Nb3Ru5Co2Ag2 in Pm, monoclinic, neutral Ag_Ru center (next to 2 Co, 4 Nb and 6 Ru), relative to the pure elements, supercell of 24 atoms
functional: r²SCAN
remark: doubtful
energy of formation: 1.33 eV

Co3Sn7 in Im-3m, cubic, neutral V_Co center, cobalt-rich, 40 atoms/cell
functional: PBEsol
energy of formation: 1.28 eV

Cd2HgZnTe4 in Pmm2, orthorhombic, neutral Cd_Zn center, relative to the pure elements, supercell of 32 atoms
functional: PET-OMAD-S (machine-learned potential)
energy of formation: 0.02 eV

Ru6ZnSi5 in C2/m, neutral Zn-on-Si antisite (site 2 of 3), 24-atom cell, from the pure elements
functional: PET-MAD-S 1.6 (machine-learned potential)
energy of formation: 1.07 eV

InGaAl2P4 in I-4, tetragonal, neutral In_i center, relative to the pure elements, supercell of 32 atoms
functional: r²SCAN
energy of formation: 5.25 eV

Y2CrAgC in P4/mmm, neutral Ag vacancy, 30-atom cell, from the pure elements
functional: SCAN+rVV10
remark: doubtful: it includes the strain energy of another functional's geometry
energy of formation: 1.78 eV

HfFe4Pd in F-43m, cubic, neutral Hf_Pd center, relative to the pure elements, supercell of 24 atoms
functional: PET-OMat-S (machine-learned potential)
energy of formation: -1.09 eV

LaYPS in R3m, rhombohedral, neutral V_Y center, relative to the pure elements, supercell of 52 atoms
functional: r²SCAN
energy of formation: 3.83 eV